{"compound": "Ir2CoAl4", "space_group": "P4/mmm", "method": "MACE-MPA-0 (machine-learned potential)", "formation energy [eV/atom]": -0.8}
{"compound": "Cd4Sn3S7", "space_group": "Imm2", "method": "PET-OMAD-S (machine-learned potential)", "formation energy [eV/atom]": -0.5}
{"compound": "orthorhombic Cu2GeSe2Te", "space_group": "Imm2", "method": "DFT (PBEsol)", "formation energy [eV/atom]": -0.2}
{"compound": "monoclinic Be4CdS6Sn", "space_group": "P2/m", "method": "HSE06 hybrid DFT", "remark": "doubtful: it relaxed to a cell whose proportions differ from the given one's by over 8%", "formation energy [eV/atom]": -0.5}
{"compound": "HfMoSe4", "space_group": "Cm", "method": "HSE06+D3(BJ)", "formation energy [eV/atom]": -0.9}
{"compound": "monoclinic Co6Fe2Pd", "space_group": "C2/m", "method": "r2SCAN meta-GGA", "formation energy [eV/atom]": 0.0}
{"compound": "orthorhombic PdZn", "space_group": "Pmmn", "method": "SevenNet-l3i5 (machine-learned potential)", "formation energy [eV/atom]": -0.5}
{"compound": "AgInSTe", "space_group": "R3m", "method": "r2SCAN meta-GGA", "formation energy [eV/atom]": -0.3}
{"compound": "trigonal PtReS3Se", "space_group": "P3m1", "method": "HSE06 hybrid DFT", "remark": "doubtful: it includes the strain energy of another functional's geometry", "formation energy [eV/atom]": -0.3}
{"compound": "orthorhombic FeNi4Pd2Pt", "space_group": "Pmmm", "method": "DFT (PBEsol)", "formation energy [eV/atom]": 0.0}
{"compound": "tetragonal Ge2LaNiSn", "space_group": "I4mm", "method": "rMS-RPBEl", "remark": "doubtful: it includes the strain energy of another functional's geometry", "formation energy [eV/atom]": -0.6}
{"compound": "rhombohedral Hg4MgS3Se2", "space_group": "R3m", "method": "HSE06 hybrid DFT", "formation energy [eV/atom]": -0.5}
{"compound": "monoclinic Ag2As2AuK3", "space_group": "P2/c", "method": "HSE06 hybrid DFT", "formation energy [eV/atom]": -0.5}
{"compound": "rhombohedral Fe17La2", "space_group": "R-3m", "method": "PET-OMat-S (machine-learned potential)", "formation energy [eV/atom]": 0.1}
{"compound": "cubic copper thiophosphate", "space_group": "P-43m", "method": "DFT (PBEsol)", "formation energy [eV/atom]": -0.3}
{"compound": "rhombohedral S5SeTeZn7", "space_group": "R3m", "method": "HSE06 hybrid DFT", "formation energy [eV/atom]": -0.8}
{"compound": "monoclinic NbSn2Te6", "space_group": "C2/m", "method": "rev-vdW-DF2", "remark": "doubtful: it includes the strain energy of another functional's geometry", "formation energy [eV/atom]": -0.2}
{"compound": "LaMn2", "space_group": "Fd-3m", "method": "DFT (PBEsol)", "remark": "not the ground state", "formation energy [eV/atom]": 0.3}
{"compound": "triclinic P2Ru2SSe", "space_group": "P-1", "system": "P-1 order with 36% unlike pairs", "method": "DFT-LDA", "remark": "doubtful: it includes the strain energy of another functional's geometry", "formation energy [eV/atom]": -0.7}
{"compound": "rhombohedral Al4Cu2Ti", "space_group": "R-3m", "method": "r2SCAN meta-GGA", "formation energy [eV/atom]": -0.3}
{"compound": "Sr4CaCu", "space_group": "P4/mmm", "method": "PET-OMAD-S (machine-learned potential)", "formation energy [eV/atom]": 0.0}
{"compound": "trigonal LaNbO6Si", "space_group": "P-31c", "method": "DFT (PBEsol)", "formation energy [eV/atom]": -3.0}
{"compound": "orthorhombic Mo3Pt5", "space_group": "Cmmm", "method": "SevenNet-0 (machine-learned potential)", "formation energy [eV/atom]": -0.3}
{"compound": "cubic Ni4ReY", "space_group": "F-43m", "method": "BEEF-vdW", "formation energy [eV/atom]": 0.0}